Calculated properties

At the r2SCAN+rVV10 level, initially clean monoclinic WO$_3$(001) with 0.9 O atoms per nm² replaced by S (1.08 nm² cell) shows a number of cleaved back bonds in the supercell of 0. At the r2SCAN+rVV10 level, a surface O atom (bonded to H and 3 Zn; level with the adsorbate-free surface's top heavy atom) beside reacted HF (split into F (on Zn) and H (on O)) on pristine (10-10)-oriented slab of wurtzite-phase ZnO (coverage 0.75 per nm²) (remark: other products may be lower) shows an O–H bond length of 0.97 Å, a smallest bonded O–Zn distance of 2.01 Å and a largest bond length d(O–Zn) of 2.08 Å. At the HSE06 level, the Ge$_\text{Y}$-H$_\text{i}$ complex in C-type Y$_2$O$_3$ (charge +1, spin 1/2, on the Y site with 6 O at a mean 2.28 Å, about C1 symmetry, nucleus: O with 1 Ge at 1.82 Å and 3 Y at 2.32 to 2.47 Å, 1.82 Å from the atom with the most spin) (remark: this charge is never the stable one) shows a smallest-magnitude principal value of the ¹⁷O hyperfine tensor of -27.6 MHz, a ¹⁷O principal hyperfine coupling constant (middle by magnitude) of -27.8 MHz, a ¹⁷O A-tensor eigenvalue of largest magnitude of -69.5 MHz and a core-polarisation term of the isotropic ¹⁷O HFCC of 10.8 MHz. At the optB88-vdW//rev-vdW-DF2 level, the reaction Si3H8* → SiH3SiH2SiH2* + H* on Si-terminated PtSi(011) (axes b < a < c) precovered with 3.8 CH2CHCH2 per nm² (1.58 nm² cell) (remark: not checked against measurements) shows a ΔE of reaction with adsorbates at infinite separation of -0.73 eV. According to r2SCAN, NH$_2$ added to a Si dangling bond backed by two N and one O, near the interface between Si$_2$N$_2$O and the (001) face of Si (3.4 Å into the amorphous Si2N2O from interface 2) (remark: one site in one model; shallow levels aren't counted; a lower structure may be missing; the passivant also bonds to other atoms) has a stable charge state throughout the Si band gap of 0.00 e. According to LAK on r2SCAN geometries, an O atom (bonded to 2 In and 2 Zn; to 1 In and 3 Zn without the defect; 2.56 Å from the defect) at an O vacancy holding two H (charge 0; as two H on metals; the missing O was bonded to 1 In and 2 Zn; nearest metals Zn at 1.9 Å, In at 2.1 Å, Zn at 2.1 Å, Zn at 2.8 Å and Zn at 3.0 Å) in amorphous In-Ga-Zn oxide (In:Ga:Zn = 5:1:6) (remark: such values missed their lab check; a learned potential made the glass; includes a lasting rearrangement of the glass; the sign means little, as η is near 1) has an oxygen-17 quadrupolar coupling C_Q of -1.50 MHz. At the r2SCAN level, Cr at the (21-31) twin boundary in hcp Ru (one solute atom per 0.93 nm²) (remark: not checked against measurements; the host has moments that may be an artifact) shows a surface segregation energy from a substitutional site in bulk Ru, solute left at its as-cleaved site (negative if bound) of -0.44 eV. At the LDA on r2SCAN+rVV10 geometries level, a freestanding Hf$_{0.5}$Zr$_{0.5}$O$_2$ membrane with (001) faces and 6 cation layers, derived from the polar oIII polymorph (Pca2_1) (polar axis c, Hf and Zr in alternate planes, 1×2 cell, with 2 × (OH⁻ added on the positive face and H⁺ added on the negative face), doped with 1 N for O and 1 F for O per 53 Å² cell, dopants in the outermost cation layer at the polarization's negative face) (remark: not checked against measurements) shows a N substitution energy, HF and NH$_3$ consumed and H$_2$O produced of 0.085 eV per N. According to r2SCAN, an In atom (bonded to 6 O; 3.44 Å from the defect) at two interstitial H from a split H2 (charge 0; as one H on metal and a hydroxyl; the metals nearest to either H are Zn at 1.6 Å, Zn at 2.4 Å, Zn at 2.4 Å, Zn at 2.5 Å and In at 2.6 Å) in amorphous In-Zn oxide (In:Zn = 1:2) (remark: such values missed their lab check, which had only other elements; a learned potential made the glass) has a ¹¹⁵In nuclear quadrupole coupling constant (C_Q) of 180 MHz and an EFG asymmetry parameter η of 0.33. According to ωB97M-V/SMD//B3LYP-D4, the first transition state in the aqueous cleavage of the Sn-O bond of Sn(OH)3-OZn(OH)(H2O)2 (a cluster model of an oxide of In, Ga, Zn or Sn, such as IGZO or ITO) by oxalic acid (3 further explicit waters, etchant at 1 mol/L, a path on which the metal first binds the new group; at this point: Sn-O forms) has a Sn–O(leaving group) Wiberg bond index of 0.53, an IAO atomic charge at the Sn centre of 1.95 e, a q$_{IAO}$(leaving O) of -0.95 e and a Sn-O Wiberg bond order (forming bond) of 0.07. At the HSE06 level, the point defect Pt$_\text{i}$ in Al$_7$BN$_8$ in #8 (an ordered alloy, with the pure elements as reservoirs) (remark: a lower state may be missing; a hybrid suits this metal reservoir poorly; not checked against measurements) shows a defect formation energy ΔH$_D$,q (q = -2, E$_F$ = E$_V$) of 12.28 eV. According to PW6B95-D3(BJ)//ωB97X-D3(BJ), an intermediate of the gas-phase protolysis Ru(C2H5)Cp(CO)2 + CH3OH → Ru(CH3O)Cp(CO)2 + C2H6 (singlet, in which the incoming O or N is bound to a CO's carbon) (remark: not checked against measurements) has an enthalpy at 298 K with respect to the infinitely separated reactants of 42.6 kJ/mol. According to r2SCAN+rVV10, a wurtzite ZnO(0001) capacitor with short-circuited Cu(111) electrodes (8 cation planes thick, fcc Cu strained to fit the film, abrupt single-domain model, at the interface that the polarization points toward) (remark: not checked against measurements) has a Zn(film)–Cu(electrode) contacts per unit interface area of 33.3 per nm², a min. contact length (film Zn to electrode Cu) of 2.47 Å and a mean contact distance d(Zn_film–Cu_electrode) of 2.70 Å. According to PBE0-D3(BJ)//ωB97X-D3(BJ), the gas-phase silylation RhCl(PF3)2 + SiH2Cl2 → Rh(SiHCl2)(PF3)2 + HCl (remark: not checked against measurements; an atom bridges the metal and another atom in the product) has a reaction enthalpy ΔH$_r$ (298 K) of -1.2 kJ/mol. According to PBEsol on r2SCAN+rVV10 geometries, a (001)-oriented polar orthorhombic Hf$_{0.5}$Zr$_{0.5}$O$_2$ film (space group Pca2_1) between two short-circuited RuAl(110) electrodes (8 cation planes thick, ordered alloy, CsCl-type RuAl strained to fit the film, abrupt single-domain model, polarization counted from cubic fluorite, with 1/2 H added for each outermost cation at its top interface, polarized away from the top interface) (remark: the same calculation in HSE06 missed its lab check) has an electron Schottky barrier height with polarization pointing away from the interface of 1.30 eV, an electron barrier height for polarization directed toward the interface of 1.48 eV, a hole SBH at the interface on the tail side of the polarization vector of 2.74 eV and a φ$_{Bp}$ at the interface where P points from the film into the electrode of 2.57 eV. According to ωB97M-V/SMD//B3LYP-D4, B–O bond cleavage in BF$_2$-OSi(OH)$_3$ (a borosilicate glass cluster model) by H$_2$F$_3$⁻ in aqueous solution (3 further explicit waters, etchant at 1 mol/L, associative path) (remark: this method missed its lab check; the change with temperature is unreliable) has a Δ‡G at 80 °C (greatest increase from the reactants or any preceding local minimum, counting those off the path) of 90.5 kJ/mol and a base-10 logarithm of the per-bond Eyring rate in s⁻¹ at 80 °C and an etchant concentration of 1 mol L⁻¹ of -0.5.